DFT results

InGaZnO4 in a low-density amorphous state at 4.75 g/cm³, O atom (bonded to 2 In, 1 Ga and 1 Zn; 3.20 Å from the defect) at an O vacancy (charge 0; the missing O was bonded to 2 In and 1 Ga; nearest metals Ga at 1.6 Å, In at 1.8 Å, In at 2.4 Å, Ga at 3.4 Å and In at 3.6 Å) | HSE06 on r²SCAN geometries (remark: such values missed their lab check; a learned potential made the glass) | ¹⁷O C_Q: -3.12 MHz